Simulation summary

## HfNiZn2 (space group F-43m)
DFT-LDA results
elastic constant C44: 72.48 GPa
Poisson's ratio (Hill average): 0.375
longitudinal speed of sound in a polycrystal: 4.409 km/s
transverse speed of sound in a polycrystal: 1.972 km/s
elastic Debye temperature: 276.7 K

## Sn7STe6 (space group R-3m)
GGA-PBEsol results
elastic constant C44: 50.00 GPa
Poisson's ratio (Hill average): 0.248
longitudinal speed of sound in a polycrystal: 3.683 km/s
transverse speed of sound in a polycrystal: 2.131 km/s
elastic Debye temperature: 227.0 K

## Na2CdSbH (space group P4/mmm)
PET-MAD-S 1.6 (machine-learned potential) results
elastic constant C44: 28.93 GPa
Poisson's ratio (Hill average): 0.226
longitudinal speed of sound in a polycrystal: 3.822 km/s
transverse speed of sound in a polycrystal: 2.273 km/s
elastic Debye temperature: 278.8 K

## IrCu3 (space group I4/mmm)
PET-MAD-S 1.6 (machine-learned potential) results
elastic constant C44: 106.0 GPa
Poisson's ratio (Hill average): 0.341
longitudinal speed of sound in a polycrystal: 4.657 km/s
transverse speed of sound in a polycrystal: 2.288 km/s
elastic Debye temperature: 331.6 K

## Mo6IrPt (space group P4/mmm)
PET-MAD-S 1.6 (machine-learned potential) results
elastic constant C44: 120.5 GPa
Poisson's ratio (Hill average): 0.378
longitudinal speed of sound in a polycrystal: 5.066 km/s
transverse speed of sound in a polycrystal: 2.243 km/s
elastic Debye temperature: 303.6 K

## CsNaWCl6 (space group P312)
GGA-PBEsol results
elastic constant C44: 5.91 GPa
Poisson's ratio (Hill average): 0.373
longitudinal speed of sound in a polycrystal: 2.307 km/s
transverse speed of sound in a polycrystal: 1.039 km/s
elastic Debye temperature: 108.6 K

## In2GaAl2Sb5 (space group R3m)
PET-OMat-S (machine-learned potential) results
elastic constant C44: 20.35 GPa
Poisson's ratio (Hill average): 0.272
Vickers hardness (empirical estimate): 3.401 GPa
longitudinal speed of sound in a polycrystal: 3.835 km/s
transverse speed of sound in a polycrystal: 2.145 km/s
elastic Debye temperature: 222.4 K

## chalcopyrite-type BeSiP2
GGA-PBEsol results
elastic constant C44: 85.89 GPa
highest zone-centre vibration of the computed cell: 605.8 cm⁻¹
Poisson's ratio (Hill average): 0.210
longitudinal speed of sound in a polycrystal: 8.776 km/s
transverse speed of sound in a polycrystal: 5.317 km/s
elastic Debye temperature: 687.2 K